[optB88-vdW//rev-vdW-DF2] the reaction Al(C2H5)2(Cp)* → Al(C2H5)(Cp)* + C2H5* on Al/Ni-terminated NiAl(110) (remark: the same calculation in rev-vdW-DF2 missed its lab check): forward activation barrier from the adsorbed reactant = 0.12 eV, E_a,app (from the gas-phase reactant) = -1.09 eV
[PW6B95-D3(BJ)//ωB97X-D3(BJ)] gas-phase ligand exchange Cu(acac)2 + AlH(CH3)2 → CuH(acac) + Al(acac)(CH3)2, acac: acetylacetonate (remark: not checked against measurements): transition-state enthalpy at 298 K (relative to the separated reactants, doublet path, step 2 of 2) = -116.3 kJ/mol
[LAK on r²SCAN geometries] amorphous phase of In-Ga-Zn-O with 3:1:1 cation stoichiometry, O atom (bonded to 3 In and 1 Ga; 2.99 Å from the defect) at interstitial H (charge -1; as a hydroxyl; nearest metals In at 2.5 Å, In at 2.6 Å, In at 2.7 Å, Zn at 2.8 Å and In at 2.8 Å) (remark: such values missed their lab check; a learned potential made the glass; metals trap two of the electrons, and in HSE06 such forms are almost never as stable as charge +1; includes a lasting rearrangement of the glass): ¹⁷O quadrupolar coupling constant C_Q = -2.06 MHz
[r²SCAN] low-density a-InGaZnO4 (ρ = 5.53 g/cm³), O atom (bonded to 2 In and 1 Zn; 3.39 Å from the defect) at an O vacancy holding one H (charge +1; as H on metal; the missing O was bonded to 1 Ga and 3 Zn; nearest metals Ga at 1.9 Å, Zn at 2.1 Å, Zn at 2.7 Å, Zn at 3.3 Å and Zn at 3.4 Å) (remark: such values missed their lab check; a learned potential made the glass): ¹⁷O quadrupolar coupling constant C_Q = 4.47 MHz, η_Q = 0.50